{"formula": "monoclinic GaAlS₃", "sg": "Cc", "xc": "PBE", "harmonic average of the effective mass of holes over crystal directions [mₑ]": 1.444}
{"formula": "Cd2Mg3S3Se2", "sg": "R3m", "xc": "LDA", "harmonic average of the effective mass of holes over crystal directions [mₑ]": 0.455}
{"formula": "Y3SiN4Br", "sg": "P-43m", "xc": "PBE", "harmonic average of the effective mass of holes over crystal directions [mₑ]": 1.282}
{"formula": "cubic Li₈S₃O", "sg": "Pm-3m", "case": "+1.5% biaxial strain in the (001) plane", "xc": "PBE", "harmonic average of the effective mass of holes over crystal directions [mₑ]": 0.792, "E(ε) − E(0) [meV atom⁻¹]": 2.079, "average in-plane stress (σxx + σyy)/2 (tensile > 0) [GPa]": 1.606}
{"formula": "SnGe3O8", "sg": "Cmmm", "xc": "revPBE+D3(BJ)", "harmonic average of the effective mass of holes over crystal directions [mₑ]": 1.457}
{"formula": "monoclinic Na₂AgBi₃S₆", "sg": "C2/m", "case": "+1% biaxial strain in the (001) plane", "xc": "PBE", "remark": "doubtful", "harmonic average of the effective mass of holes over crystal directions [mₑ]": 0.513}
{"formula": "monoclinic ordered SnGe₀.₅Si₁.₅N₄", "sg": "Pm", "case": "-2% biaxial strain in the (010) plane", "xc": "LDA", "harmonic average of the effective mass of holes over crystal directions [mₑ]": 1.912}
{"formula": "monoclinic TaVO₅", "sg": "P2₁/m", "case": "+1.2% biaxial strain in the (001) plane", "xc": "PBE", "harmonic average of the effective mass of holes over crystal directions [mₑ]": 2.314, "E(ε) − E(0) [meV atom⁻¹]": 1.998, "average in-plane stress (σxx + σyy)/2 (tensile > 0) [GPa]": 1.973}
{"formula": "rhombohedral ordered Ge₀.₂Si₀.₈C", "sg": "R3m", "xc": "LDA", "harmonic average of the effective mass of holes over crystal directions [mₑ]": 0.603}
{"formula": "tetragonal MgPbO₂", "sg": "P4mm", "xc": "revTPSS", "harmonic average of the effective mass of holes over crystal directions [mₑ]": 1.300}
{"formula": "trigonal ordered ZnS₀.₅Te₀.₅", "sg": "P3m1", "case": "-0.75% biaxial strain in the (11-20) plane", "xc": "PBE+D3(BJ)", "harmonic average of the effective mass of holes over crystal directions [mₑ]": 0.254, "E(ε) − E(0) [meV atom⁻¹]": 0.979, "average in-plane stress (σxx + σyy)/2 (tensile > 0) [GPa]": -0.817}
{"formula": "orthorhombic ordered Sn₀.₂₅Ge₀.₂₅Si₀.₅O₂", "sg": "Cmmm", "case": "at 5 GPa", "xc": "PBEsol", "harmonic average of the effective mass of holes over crystal directions [mₑ]": 1.303}
{"formula": "tetragonal ordered Sr₀.₅Ca₀.₅TiO₃", "sg": "P4mm", "xc": "PW91", "harmonic average of the effective mass of holes over crystal directions [mₑ]": 1.395}
{"formula": "monoclinic ordered Ge₀.₇₅Si₀.₂₅O₂", "sg": "C2", "xc": "PBE", "harmonic average of the effective mass of holes over crystal directions [mₑ]": 2.977}
{"formula": "trigonal TiSiC₂", "sg": "P3m1", "xc": "LDA", "harmonic average of the effective mass of holes over crystal directions [mₑ]": 0.304, "Voigt–Reuss–Hill shear modulus [GPa]": 79.17, "Young's modulus (Voigt–Reuss–Hill average) [GPa]": 207.9, "elastic tensor component C11 [GPa]": 359.9, "elastic tensor component C12 [GPa]": 139.1}
{"formula": "rhombohedral KBe₂BO₃F₂", "sg": "R32", "xc": "AM05", "harmonic average of the effective mass of holes over crystal directions [mₑ]": 2.690}
{"formula": "monoclinic BeCd₄Zn₃Te₈", "sg": "Pm", "case": "-1% biaxial strain in the (100) plane", "xc": "LDA", "harmonic average of the effective mass of holes over crystal directions [mₑ]": 0.226, "E(ε) − E(0) [meV atom⁻¹]": 1.524, "average in-plane stress (σxx + σyy)/2 (tensile > 0) [GPa]": -0.851}
{"formula": "BiSb₅Se₉", "case": "atomically thin sheet, +2.4% uniaxial strain in its plane, at right angles to a shortest lattice vector, other dimensions held", "xc": "WC", "remark": "doubtful", "harmonic average of the effective mass of holes over crystal directions [mₑ]": 0.653}
{"formula": "tetragonal PbZrO₃", "sg": "I4/mcm", "xc": "GLLB-SC", "harmonic average of the effective mass of holes over crystal directions [mₑ]": 0.878}
{"formula": "rhombohedral Li₂VNbO₆", "sg": "R-3", "xc": "PBE", "remark": "doubtful", "harmonic average of the effective mass of holes over crystal directions [mₑ]": 2.083}
{"formula": "monoclinic ordered Sc₀.₂₅Ga₀.₅Al₀.₂₅N", "sg": "Pm", "case": "+2% uniaxial strain along [010]", "xc": "PBE", "remark": "doubtful", "harmonic average of the effective mass of holes over crystal directions [mₑ]": 3.008}
{"formula": "rhombohedral ordered LiCd₀.₅Zn₀.₅P", "sg": "R3m", "case": "-1.5% uniaxial strain along [1-100]", "xc": "PBE", "harmonic average of the effective mass of holes over crystal directions [mₑ]": 0.204, "E(ε) − E(0) [meV atom⁻¹]": 1.309, "uniaxial stress (+ tensile, − compressive) [GPa]": -1.565}
{"formula": "WO3", "sg": "P4/nmm", "case": "+2.25% uniaxial strain along [001], other dimensions held", "xc": "PBEsol", "remark": "doubtful", "harmonic average of the effective mass of holes over crystal directions [mₑ]": 1.640}
{"formula": "ScInO3", "sg": "R32", "case": "-1% biaxial strain in the (0001) plane", "xc": "r2SCAN", "remark": "doubtful", "harmonic average of the effective mass of holes over crystal directions [mₑ]": 1.392}
{"formula": "tetragonal LuYGa₂O₆", "sg": "P4/mmm", "xc": "PW91", "harmonic average of the effective mass of holes over crystal directions [mₑ]": 0.797}
{"formula": "AuI", "case": "atomically thin sheet", "xc": "PW91", "harmonic average of the effective mass of holes over crystal directions [mₑ]": 0.419, "mean in-plane stiffness (2D Young's modulus) [N/m]": 5.63}
{"formula": "ordered MoSe₀.₅S₁.₅", "case": "atomically thin sheet", "xc": "PBE", "remark": "doubtful", "harmonic average of the effective mass of holes over crystal directions [mₑ]": 0.604}
{"formula": "orthorhombic SnSi₂O₆", "sg": "C222", "xc": "r²SCAN+rVV10", "harmonic average of the effective mass of holes over crystal directions [mₑ]": 1.893}
{"formula": "hexagonal InGaO₃", "case": "+1.5% uniaxial strain along [0001]", "xc": "LDA", "remark": "doubtful", "harmonic average of the effective mass of holes over crystal directions [mₑ]": 1.688}
{"formula": "Li2TaNbO6", "sg": "C2", "case": "+3% uniaxial strain along [001]", "xc": "rSCAN", "remark": "doubtful", "harmonic average of the effective mass of holes over crystal directions [mₑ]": 1.635}
{"formula": "Ta2O5", "sg": "Pmmn", "case": "+3% uniaxial strain along [001]", "xc": "PBEsol", "harmonic average of the effective mass of holes over crystal directions [mₑ]": 2.341, "E(ε) − E(0) [meV atom⁻¹]": 11.16, "uniaxial stress (+ tensile, − compressive) [GPa]": 7.700}
{"formula": "delafossite CuGaO₂", "xc": "PBEsol", "remark": "doubtful", "harmonic average of the effective mass of holes over crystal directions [mₑ]": 1.563}